Calculations on the etch step (*O)3SiF + HF(g) + MeOH(g) → (*O)2SiF2 + *OH + CH3OH(g) (HF breaking the Si-O back bond, with MeOH as the proton's relay) on low-cristobalite SiO$_2$(101) carrying 4.9 single silanol (≡Si–OH) sites per nm² (1.63 nm² surface cell) with RPBE//r²SCAN+rVV10 (remark: r2SCAN+rVV10 missed its lab check on barriers) yield a barrier height ΔE‡ above the adsorbed pre-reaction complex of 2.06 eV, a TS energy relative to isolated reactants of 1.28 eV and a reverse barrier height measured from the adsorbed product state of 0.85 eV. Calculations on the etch step (*Si)2(*SiF)SiF → the surface without it + SiF2(g) (SiF2 leaving, with its neighbour's F; once the site has reacted with 1 F2) on clean Si(100) p(2×2) with asymmetric dimers (1.18 nm² surface cell) with rev-vdW-DF2//r²SCAN+rVV10 (remark: r2SCAN+rVV10 missed its lab check on barriers; for the first to leave a perfect terrace; it's only for a move to another site; its electronic state is in doubt; the saddle may be that of another motion) yield an activation barrier of 3.45 eV and a barrier for the reverse step, starting from an intermediate of 1.97 eV. With RPBE//r²SCAN+rVV10, we obtain for the reaction H2(g) + C2H5* → H* + C2H6(g) (exchange with a surface group; the molecule's H atom bonds to the surface group's C atom, and the rest of the molecule stays on the surface) at a surface Ga atom on GaN (11-20) surface, otherwise clean (N-H at a neighbouring site, 1.14 nm² periodic surface cell) (remark: not checked against measurements) a ΔE‡ (from the adsorbed state) of 1.58 eV, an E$_{TS}$ relative to separated reactants of 1.63 eV, an activation energy of the reverse reaction starting from the adsorbed products of 1.88 eV and a maximum uphill energy along the full pathway through desorption, from any state to any later one of 1.63 eV. With r²SCAN+rVV10, we obtain for the reaction Cl* + H* → HCl(g) (recombinative desorption) at neighbouring atoms of two dimers in one row (Si-Cl and Si-H) on otherwise clean Si$_{0.75}$Ge$_{0.25}$(001)-(2×1) coherently strained to Si (−1.0% strain) (2.36 nm² surface cell) (remark: this method missed its lab check on barriers; one random arrangement of the alloy; the saddle may be that of another motion) an activation barrier of 2.31 eV, an activation energy of the reverse reaction starting from the adsorbed products of 0.07 eV and a maximum uphill energy along the full pathway through desorption, from any state to any later one of 2.65 eV. With RPBE//r²SCAN+rVV10, we obtain for the reaction AlEt3 → AlEt2* + Et* (AlEt3 = triethylaluminium) on bare W(110) (1.13 nm² cell) (remark: r2SCAN+rVV10 missed its lab check on barriers; a lower path may exist; a lower, reacted state exists; the saddle may be that of another motion) a barrier height measured from the adsorbed state of -0.08 eV. Calculations on the reaction Ru(tmm)(CO)3 → Ru(tmm)(CO)2* + CO (Ru(tmm)(CO)3 = tricarbonyl(trimethylenemethane)ruthenium) on amorphous HfO$_2$ with 6.7×10¹⁴ OH/cm² (1.19 nm² supercell) with rev-vdW-DF2//r²SCAN+rVV10 (remark: r2SCAN+rVV10 missed its lab check on barriers; one patch of a glass that a learned potential made) yield a barrier height measured from the adsorbed state of 1.58 eV and an E$_{TS}$ relative to the separated reactants of 0.89 eV. Calculations on the reaction Si(nBu)(OH)3 → Si(nBu)(OH)2* + OH* (Si(nBu)(OH)3 = butyltrihydroxysilane) on clean Mo(110) (1.12 nm² supercell) with r²SCAN+rVV10 (remark: this method missed its lab check on barriers) yield a barrier height measured from the adsorbed state of 0.18 eV and an E$_{TS}$ relative to the separated reactants of -1.84 eV. Calculations on the reaction C6H13S* → C6H12 + SH* at a full inhibitor layer of hexanethiol (bound by HexSH → C6H13S* + ½ H2; 5.7 per nm²) on clean Ru(0001) (1.57 nm² supercell) with RPBE//r²SCAN+rVV10 (remark: r2SCAN+rVV10 missed its lab check on layers' densities and losses; a lower path may exist) yield an activation energy of 1.89 eV. Calculations on the reaction O-H* + TiCl4 → O-TiCl3* + HCl on TiN(111), with a full layer of O in the places of the next N, and H on one O in three (0.93 nm² cell) with optB88-vdW//r²SCAN+rVV10 (remark: r2SCAN+rVV10 missed its lab check on barriers; a structure isn't fully relaxed) yield a barrier height measured from the adsorbed state of 0.47 eV and an E$_{TS}$ relative to the separated reactants of -0.44 eV. With rev-vdW-DF2//r²SCAN+rVV10, we obtain for the etch step *NbO + *F → NbOF(g) (the Nb is an adatom, and takes F from the terrace) on Nb(110) with 3.3 F/nm² on the terrace (1.23 nm² surface cell) (remark: not checked against measurements; its electronic state is in doubt) an activation barrier of 0.50 eV. Calculations on the reaction CH3* + H* → CH4(g) (recombinative desorption) at two neighbouring top atoms (Ga-CH3 and Ga-H) on otherwise hydrogen-terminated GaN(0001) surface with one substitutional indium atom on the nearest same-sublattice top-layer site not bonded to the reaction site (θ_H = 0.75 ML, cell area 1.05 nm²) with HSE06-D3(BJ)//r²SCAN+rVV10 (remark: r2SCAN+rVV10 missed its lab check on barriers) yield an activation barrier of 2.64 eV and an activation energy of the reverse reaction starting from the adsorbed products of 0.55 eV. With rev-vdW-DF2//r²SCAN+rVV10, we obtain for the ligand transfer F* + SiHCl(CH3)2 → Cl* + SiHF(CH3)2, which hands Cl to a top Al atom (originally bonded to 3 O and 3 F) on F-terminated α-Al$_2$O$_3$(0001) (15.3 F/nm²) (1.37 nm² surface cell) (remark: r2SCAN+rVV10 missed its lab check on barriers; a surface atom is also pulled from its site) a barrier height measured from the adsorbed state of 2.73 eV, a transition state energy with respect to the separated reactants of 2.49 eV, an E$_a$,rev (from the adsorbed products) of 1.13 eV and an effective activation energy E$_a$,eff (largest uphill climb from any state to a later one, desorption included) of 2.73 eV. With HSE06-D3(BJ)//r²SCAN+rVV10, we obtain for the reaction O-H* + InEt3 → O-InEt2* + C2H6 (first ligand exchange) on hydroxylated wurtzite ZnO(0001) (5.6 bridging OH nm⁻²) (1.08 nm² surface cell) (remark: r2SCAN+rVV10 missed its lab check on barriers; the polar slab has an unscreened field) an energy barrier measured from an intermediate of 0.90 eV, an E$_{TS}$ relative to separated reactants of -1.33 eV and an activation energy of the reverse reaction starting from the adsorbed products of 1.22 eV. With r²SCAN+rVV10, we obtain for the reaction GeH3* → GeH2* + H* (decomposition of an adsorbed fragment; the group's H moves to a surface Si atom that is three or more bonds from its site, and its Ge atom bonds to a surface Si atom that is two bonds from its site) at the two atoms of one dimer (Ge-GeH3 and Ge-H) on otherwise adsorbate-free Si(001)-(2×1) (2.36 nm² surface cell) (remark: this method missed its lab check on barriers; a bare dimer is flat rather than buckled in some state; a lower path may exist; a spin crossing wasn't calculated; a structure isn't fully relaxed) an activation barrier of 0.57 eV and a ΔE‡_rev of 1.45 eV. Calculations on the reaction Cl* + H* → HCl(g) (recombinative desorption) with one atom from each of two neighbouring top atoms that aren't dimerised (GeH-Cl and GeH-H) on otherwise H-covered Ge(001)-2×1 at ε∥ = −1.5% (2.48 nm² surface cell) with RPBE//r²SCAN+rVV10 (remark: r2SCAN+rVV10 missed its lab check on barriers; a lower path may exist) yield an activation barrier of 1.66 eV and an activation energy of the reverse reaction starting from the adsorbed products of 1.50 eV. Calculations on the reaction H* + H* → H2(g) (recombinative desorption) at two neighbouring atoms of a step's edge (C-H and C-H) on H-terminated 4H-SiC(0001) with bilayer steps (2.62 nm² surface cell) with ωB97M-V//r²SCAN+rVV10 (remark: r2SCAN+rVV10 missed its lab check on barriers; a higher saddle may lie on the way; a spin crossing wasn't calculated; the saddle covers only part of the step) yield an activation barrier of 5.11 eV.